polar orthorhombic (Pca21) ZrO2 with Y on 6.25% of the cation sites and compensating vacancies on 1.56% of the O sites, with the dopants filling adjacent cation planes in turn, normal to the polar phase's b axis (σ = 0, Zr30Y2O63 cell, uniform +P → tetragonal → −P switching) was studied in PBEsol (remark: the same calculation in r2SCAN+rVV10 missed its lab check; real films switch at far lower fields), where its intrinsic Ec from the steepest slope of the path (forward) equals 7.8 MV/cm and its intrinsic Ec from the steepest slope of the path (backward) equals 6.0 MV/cm.

Within r2SCAN+rVV10, polar orthorhombic (Pca21) HfO2 with In on 12.5% of the cation sites and compensating vacancies on 3.12% of the O sites (fully relaxed, one Hf28In4O62 SQS, uniform shift-across (SA) switching path through Pbcm, O passing through the cation planes) (remark: this method missed its lab check; real films switch at far lower fields) is found to have an intrinsic Ec from the steepest slope of the path (forward) of 17.0 MV/cm and an intrinsic Ec from the steepest slope of the path (backward) of 17.0 MV/cm.

polar orthorhombic (Pca21) HfO2 with Zr on 50% of the cation sites, with the dopants filling adjacent cation planes in turn, normal to the polar phase's b axis (stress-free, Hf16Zr16O64 cell, uniform polarization reversal through the tetragonal structure) was studied in PBEsol (remark: the same calculation in r2SCAN+rVV10 missed its lab check; real films switch at far lower fields), where its intrinsic Ec from the steepest slope of the path (forward) equals 14.4 MV/cm and its intrinsic Ec from the steepest slope of the path (backward) equals 14.4 MV/cm.

Within PBEsol, polar orthorhombic (Pca21) HfO2 with Mg on 3.12% of the cation sites and compensating vacancies on 1.56% of the O sites ((001) film at +3% biaxial strain, one quasi-random Hf31MgO63 cell, uniform polarization reversal with oxygen crossing the cation planes, through Pbcm) (remark: the same calculation in r2SCAN+rVV10 missed its lab check; real films switch at far lower fields) is found to have an intrinsic Ec from the steepest slope of the path (forward) of 16.7 MV/cm and an intrinsic Ec from the steepest slope of the path (backward) of 16.5 MV/cm.

Within r2SCAN+rVV10, polar orthorhombic (Pca21) HfO2 with In on 12.5% of the cation sites and Ta on 12.5% of the cation sites (zero stress, one Hf24In4Ta4O64 SQS supercell, coherent switching path through the t-phase) (remark: this method missed its lab check; the tetragonal structure is no minimum here, so the path may pass by others; real films switch at far lower fields) is found to have an intrinsic Ec from the steepest slope of the path (forward) of 15.5 MV/cm and an intrinsic Ec from the steepest slope of the path (backward) of 15.7 MV/cm.

polar orthorhombic (Pca21) ZrO2 with Sc on 3.12% of the cation sites and F on 1.56% of the anion sites (stress-free, one quasi-random Zr31ScO63F cell, uniform polarization reversal with oxygen crossing the cation planes, through Pbcm) was studied in r2SCAN (remark: the same calculation in r2SCAN+rVV10 missed its lab check; real films switch at far lower fields), where its intrinsic Ec from the steepest slope of the path (forward) equals 14.3 MV/cm and its intrinsic Ec from the steepest slope of the path (backward) equals 14.3 MV/cm.

polar orthorhombic (Pca21) Hf0.5Zr0.5O2 with Y on 6.25% of the cation sites and compensating vacancies on 1.56% of the O sites ((111) thin film, in-plane biaxial strain +1%, one Hf15Zr15Y2O63 quasirandom supercell, homogeneous ferroelectric switching with the path passing through the tetragonal polymorph) was studied in r2SCAN (remark: the same calculation in r2SCAN+rVV10 missed its lab check; real films switch at far lower fields), where its intrinsic Ec from the steepest slope of the path (forward) equals 10.3 MV/cm and its intrinsic Ec from the steepest slope of the path (backward) equals 8.4 MV/cm.

Within PBEsol, polar orthorhombic (Pca21) HfO2 with Sc on 12.5% of the cation sites and compensating vacancies on 3.12% of the O sites (fully relaxed, one Hf28Sc4O62 SQS, uniform shift-across (SA) switching path through Pbcm, O passing through the cation planes) (remark: the same calculation in r2SCAN+rVV10 missed its lab check; real films switch at far lower fields) is found to have an intrinsic Ec from the steepest slope of the path (forward) of 17.2 MV/cm and an intrinsic Ec from the steepest slope of the path (backward) of 17.6 MV/cm.

polar orthorhombic (Pca21) HfO2 with La on 3.12% of the cation sites and Nb on 3.12% of the cation sites (fully relaxed, one Hf30LaNbO64 SQS, uniform shift-across (SA) switching path through Pbcm, O passing through the cation planes) was studied in LDA (remark: the same calculation in r2SCAN+rVV10 missed its lab check; real films switch at far lower fields), where its intrinsic Ec from the steepest slope of the path (forward) equals 18.7 MV/cm and its intrinsic Ec from the steepest slope of the path (backward) equals 20.2 MV/cm.

Within LDA, polar orthorhombic (Pca21) ZrO2 with Al on 3.12% of the cation sites and Ta on 3.12% of the cation sites (fully relaxed, one Zr30AlTaO64 SQS, uniform shift-across (SA) switching path through Pbcm, O passing through the cation planes) (remark: the same calculation in r2SCAN+rVV10 missed its lab check; real films switch at far lower fields) is found to have an intrinsic Ec from the steepest slope of the path (forward) of 13.1 MV/cm and an intrinsic Ec from the steepest slope of the path (backward) of 13.3 MV/cm.

Within PBEsol, orthorhombic Pca2₁ HfO2 ((001) film, biaxial strain ε = +2%, uniform switching, oxygen passing through the cation planes via the Pbcm structure) (remark: the same calculation in r2SCAN+rVV10 missed its lab check; real films switch at far lower fields) is found to have an intrinsic Ec from the steepest slope of the path (forward) of 17.0 MV/cm and an intrinsic Ec from the steepest slope of the path (backward) of 16.9 MV/cm.

polar orthorhombic (Pca21) ZrO2 with Sr on 3.12% of the cation sites and compensating vacancies on 1.56% of the O sites ((001) layer under equibiaxial strain of 0%, one Zr31SrO63 special quasi-random cell, domain-wall-free switching with interchange of spacer and polar sublayers) was studied in PBEsol (remark: the same calculation in r2SCAN+rVV10 missed its lab check; real films switch at far lower fields), where its intrinsic Ec from the steepest slope of the path (forward) equals 8.6 MV/cm and its intrinsic Ec from the steepest slope of the path (backward) equals 7.0 MV/cm.

HfO2:Ti (Pca2₁, Ti on 6.25% of cation sites) (film orientation (111), biaxial strain +2%, one Hf30Ti2O64 SQS, switching path: uniform, via Pbcm, oxygen through the cation planes) was studied in PBEsol (remark: the same calculation in r2SCAN+rVV10 missed its lab check; real films switch at far lower fields), where its intrinsic Ec from the steepest slope of the path (forward) equals 16.9 MV/cm and its intrinsic Ec from the steepest slope of the path (backward) equals 17.8 MV/cm.

gadolinium-doped wurtzite AlN (8.33% of cation sites) ((0001) film, -1% biaxial strain, Al44Gd4N48 SQS cell, homogeneous polarization switching via the h-BN-like structure) was studied in r2SCAN (remark: the same calculation in r2SCAN+rVV10 missed its lab check; real films switch at far lower fields), where its intrinsic Ec from the steepest slope of the path (forward) equals 40.6 MV/cm and its intrinsic Ec from the steepest slope of the path (backward) equals 40.5 MV/cm.

indium-doped wurtzite Al0.67Sc0.33N (12.5% of cation sites) (zero pressure, single Al26Sc16In6N48 SQS realization, uniform (no nucleation or domain walls) switching through the layered hexagonal structure) was studied in LDA (remark: the same calculation in r2SCAN+rVV10 missed its lab check; real films switch at far lower fields), where its intrinsic Ec from the steepest slope of the path (forward) equals 11.0 MV/cm and its intrinsic Ec from the steepest slope of the path (backward) equals 10.8 MV/cm.

polar orthorhombic (Pca21) Hf0.5Zr0.5O2 with Ca on 3.12% of the cation sites and compensating vacancies on 1.56% of the O sites (film orientation (001), biaxial strain 0%, one Zr16Hf15CaO63 SQS, switching path: uniform, via Pbcm, oxygen through the cation planes) was studied in PBEsol (remark: the same calculation in r2SCAN+rVV10 missed its lab check; real films switch at far lower fields), where its intrinsic Ec from the steepest slope of the path (forward) equals 17.2 MV/cm and its intrinsic Ec from the steepest slope of the path (backward) equals 17.3 MV/cm.

Within PBEsol, polar orthorhombic (Pca21) Hf0.5Zr0.5O2 with Gd on 6.25% of the cation sites and compensating vacancies on 1.56% of the O sites ((001) film at -2% biaxial strain, one quasi-random Hf15Zr15Gd2O63 cell, uniform polarization reversal through the tetragonal structure) (remark: the same calculation in r2SCAN+rVV10 missed its lab check; real films switch at far lower fields) is found to have an intrinsic Ec from the steepest slope of the path (forward) of 10.0 MV/cm and an intrinsic Ec from the steepest slope of the path (backward) of 6.1 MV/cm.

magnesium- and hafnium-codoped wurtzite GaN, with 16.7% and 16.7% of cation sites occupied, respectively (zero pressure, single Ga32Mg8Hf8N48 SQS realization, uniform (no nucleation or domain walls) switching through the layered hexagonal structure) was studied in r2SCAN+rVV10 (remark: this method missed its lab check; real films switch at far lower fields), where its intrinsic Ec from the steepest slope of the path (forward) equals 21.8 MV/cm and its intrinsic Ec from the steepest slope of the path (backward) equals 22.6 MV/cm.

polar orthorhombic (Pca21) ZrO2 with Ba on 3.12% of the cation sites and compensating vacancies on 1.56% of the O sites ((001) layer under equibiaxial strain of -3%, one Zr31BaO63 special quasi-random cell, domain-wall-free switching with interchange of spacer and polar sublayers) was studied in LDA (remark: the same calculation in r2SCAN+rVV10 missed its lab check; real films switch at far lower fields), where its intrinsic Ec from the steepest slope of the path (forward) equals 10.5 MV/cm and its intrinsic Ec from the steepest slope of the path (backward) equals 6.8 MV/cm.

polar orthorhombic (Pca21) ZrO2 with Sc on 6.25% of the cation sites and compensating vacancies on 1.56% of the O sites ((001) thin film, in-plane biaxial strain -3%, one Zr30Sc2O63 quasirandom supercell, homogeneous ferroelectric switching with the path passing through the tetragonal polymorph) was studied in r2SCAN+rVV10 (remark: this method missed its lab check; real films switch at far lower fields), where its intrinsic Ec from the steepest slope of the path (forward) equals 9.6 MV/cm and its intrinsic Ec from the steepest slope of the path (backward) equals 9.3 MV/cm.

Within r2SCAN+rVV10, boron-doped wurtzite GaN (4.17% of cation sites) ((0001) film, +3% biaxial strain, Ga46B2N48 SQS cell, homogeneous polarization switching via the h-BN-like structure) (remark: this method missed its lab check; real films switch at far lower fields) is found to have an intrinsic Ec from the steepest slope of the path (forward) of 35.9 MV/cm and an intrinsic Ec from the steepest slope of the path (backward) of 36.0 MV/cm.

Within r2SCAN+rVV10, lutetium-doped wurtzite GaN (8.33% of cation sites) ((0001) film, +1% biaxial strain, Ga44Lu4N48 SQS cell, homogeneous polarization switching via the h-BN-like structure) (remark: this method missed its lab check; real films switch at far lower fields) is found to have an intrinsic Ec from the steepest slope of the path (forward) of 37.8 MV/cm and an intrinsic Ec from the steepest slope of the path (backward) of 37.8 MV/cm.

polar orthorhombic (Pca21) HfO2 with Sc on 12.5% of the cation sites and Ta on 12.5% of the cation sites (zero stress, one Hf24Sc4Ta4O64 SQS supercell, coherent switching path through the t-phase) was studied in PBEsol (remark: the same calculation in r2SCAN+rVV10 missed its lab check; the tetragonal structure is distorted; real films switch at far lower fields), where its intrinsic Ec from the steepest slope of the path (forward) equals 17.3 MV/cm and its intrinsic Ec from the steepest slope of the path (backward) equals 18.0 MV/cm.

Within r2SCAN, HfO2:Ce (Pca2₁, Ce on 6.25% of cation sites) (film orientation (001), biaxial strain -3%, one Hf30Ce2O64 SQS, switching path: uniform, via Pbcm, oxygen through the cation planes) (remark: the same calculation in r2SCAN+rVV10 missed its lab check; real films switch at far lower fields) is found to have an intrinsic Ec from the steepest slope of the path (forward) of 19.4 MV/cm and an intrinsic Ec from the steepest slope of the path (backward) of 19.3 MV/cm.